Calculated properties

OH-terminated amorphous SiO2 (4.1 OH nm⁻²), reaction O-H* + Hf(NMe2)4 → O-Hf(NMe2)3* + HNMe2 (Hf(NMe2)4 = tetrakis(dimethylamido)hafnium) at a full inhibitor layer of dichlorodimethylsilane (bound by SiMe2Cl2 + H* → SiC2H6Cl* + HCl; 2.8 per nm²), less one molecule per cell,, 1.45 nm² cell, gas at 10 Pa
functional: transition-state theory on ωB97M-V//r²SCAN+rVV10
remark: not checked against measurements; from a constrained structure, not a true saddle; one patch of a glass that a learned potential made; the slab has a lower form; with estimated vibrations
log10 of the net rate per site in s⁻¹ at 150 °C, ignoring competing reactions: 3.4
log10 of the net rate per site in s⁻¹ at 250 °C, ignoring competing reactions: 1.8
log10 of the net rate per site in s⁻¹ at 350 °C, ignoring competing reactions: 0.7

OH-terminated amorphous HfO2 (6.7 OH nm⁻²), reaction O-H* + ZrCl4 → O-ZrCl3* + HCl, 1.19 nm² cell, gas at 10 Pa
functional: transition-state theory on HSE06-D3(BJ)//r²SCAN+rVV10
remark: r2SCAN+rVV10 missed its lab check on sticking probabilities; includes a surface proton's move; one patch of a glass that a learned potential made; with estimated vibrations
log10 of the net rate per site in s⁻¹ at 150 °C, ignoring competing reactions: 1.7
log10 of the net rate per site in s⁻¹ at 250 °C, ignoring competing reactions: 3.7
log10 of the net rate per site in s⁻¹ at 350 °C, ignoring competing reactions: 4.1
log10 of the net rate per site in s⁻¹ at 450 °C, ignoring competing reactions: 4.1

amorphous Al2O3 with 7.2 OH per nm², reaction Mo(CO)6 → Mo(CO)5* + CO at a full inhibitor layer of butanoic acid (bound by nPrCOOH + OH* → C4H7O2* + H2O; 4.5 per nm²), less one molecule per cell,, 1.11 nm² cell, gas at 10 Pa
functional: transition-state theory on ωB97M-V//r²SCAN+rVV10
remark: not checked against measurements; an unconfirmed saddle; one patch of a glass that a learned potential made; the reference layer relaxed to a lower form; the slab has a lower form; with estimated vibrations
log10 of the net rate per site in s⁻¹ at 150 °C, ignoring competing reactions: -13.7
log10 of the net rate per site in s⁻¹ at 250 °C, ignoring competing reactions: -11.3
log10 of the net rate per site in s⁻¹ at 350 °C, ignoring competing reactions: -9.6

a-Si3N4 with 4.3 NH2/nm² and 4.3 NH/nm², reaction N-H* + Ru(tmm)(CO)3 → N-Ru(CO)3(tmm·H)* (Ru(tmm)(CO)3 = tricarbonyl(trimethylenemethane)ruthenium) at a full inhibitor layer of CF3COOH (bound by CF3COOH + NH2* → C2O2F3* + NH3; 3.4 per nm²), 1.16 nm² cell, gas at 10 Pa
functional: transition-state theory on rev-vdW-DF2//r²SCAN+rVV10
remark: not checked against measurements; from a constrained structure, not a true saddle; its edge-sharing tetrahedra may be unusually reactive; one patch of a glass that a learned potential made; the product can fall back, so it assumes a further step that takes 1 s; the slab has a lower form; the true top may be higher; with estimated vibrations
log10 of the net rate per site in s⁻¹ at 150 °C, ignoring competing reactions: -25.6
log10 of the net rate per site in s⁻¹ at 250 °C, ignoring competing reactions: -23.3
log10 of the net rate per site in s⁻¹ at 350 °C, ignoring competing reactions: -21.7

clean (110) surface of tungsten, reaction Ru(chd)(CO)3 → Ru(chd)(CO)2* + CO* (Ru(chd)(CO)3 = tricarbonyl(1,3-cyclohexadiene)ruthenium), 1.13 nm² cell, gas at 10 Pa
functional: transition-state theory on optB88-vdW//r²SCAN+rVV10
remark: r2SCAN+rVV10 missed its lab check on sticking probabilities; the product can fall back, so it assumes a further step that takes 1 s
log10 of the net rate per site in s⁻¹ at 150 °C, ignoring competing reactions: 3.0
log10 of the net rate per site in s⁻¹ at 250 °C, ignoring competing reactions: 2.6
log10 of the net rate per site in s⁻¹ at 350 °C, ignoring competing reactions: 2.2
log10 of the net rate per site in s⁻¹ at 450 °C, ignoring competing reactions: 2.0

clean (0001) surface of ruthenium, reaction RuCp2 → C10H9Ru* + H* (by C-H scission; RuCp2 = bis(cyclopentadienyl)ruthenium) at a full inhibitor layer of aniline (bound by aniline → C6H6N* + ½ H2; 1.9 per nm²), less one molecule per cell,, 1.57 nm² cell, gas at 10 Pa
functional: transition-state theory on optB88-vdW//r²SCAN+rVV10
remark: not checked against measurements; assumes that the H is carried off; with estimated vibrations
log10 of the net rate per site in s⁻¹ at 150 °C, ignoring competing reactions: 3.4
log10 of the net rate per site in s⁻¹ at 250 °C, ignoring competing reactions: 4.2
log10 of the net rate per site in s⁻¹ at 350 °C, ignoring competing reactions: 4.1

bare Mo(110), reaction Hf(NMe2)4 → C8H23HfN4* + H* (by C-H scission; Hf(NMe2)4 = tetrakis(dimethylamido)hafnium) at a full inhibitor layer of aniline (bound by aniline → C6H6N* + ½ H2; 2.6 per nm²), less one molecule per cell,, 1.54 nm² cell, gas at 10 Pa
functional: transition-state theory on rev-vdW-DF2//r²SCAN+rVV10
remark: not checked against measurements; assumes that the H is carried off; with estimated vibrations
log10 of the net rate per site in s⁻¹ at 150 °C, ignoring competing reactions: 0.1
log10 of the net rate per site in s⁻¹ at 250 °C, ignoring competing reactions: -1.1
log10 of the net rate per site in s⁻¹ at 350 °C, ignoring competing reactions: -1.9

bare Cu(111), reaction [C6H6N]* + HfCp(NMe2)3 → NMe2* + [C6H6N]Hf(C5H5)(NMe2)2 (HfCp(NMe2)3 = (cyclopentadienyl)tris(dimethylamido)hafnium) at a full inhibitor layer of aniline (bound by aniline → C6H6N* + ½ H2; 5.4 per nm²), 1.48 nm² cell, gas at 10 Pa
functional: transition-state theory on optB88-vdW//r²SCAN+rVV10
remark: not checked against measurements; a surface atom is drawn up, over an unknown barrier; an inhibitor lifts off the surface, over an unknown barrier; from a constrained structure, not a true saddle; the final products' energy is unknown; with estimated vibrations
log10 of the net rate per site in s⁻¹ at 150 °C, ignoring competing reactions: -23.4
log10 of the net rate per site in s⁻¹ at 250 °C, ignoring competing reactions: -19.4
log10 of the net rate per site in s⁻¹ at 350 °C, ignoring competing reactions: -16.7

bare (100) face of TiN, reaction MoO2Cl2 → MoO2Cl* + Cl* at a full inhibitor layer of CF3COOH (bound by CF3COOH → C2O2F3* + ½ H2; 5.6 per nm²), 1.78 nm² cell, gas at 10 Pa
functional: transition-state theory on r²SCAN+rVV10
remark: not checked against measurements; a higher saddle may lie on the way; its electronic state is in doubt; the product can fall back, so it assumes a further step that takes 1 s; with estimated vibrations
log10 of the net rate per site in s⁻¹ at 250 °C, ignoring competing reactions: -39.3
log10 of the net rate per site in s⁻¹ at 400 °C, ignoring competing reactions: -33.7
log10 of the net rate per site in s⁻¹ at 550 °C, ignoring competing reactions: -30.1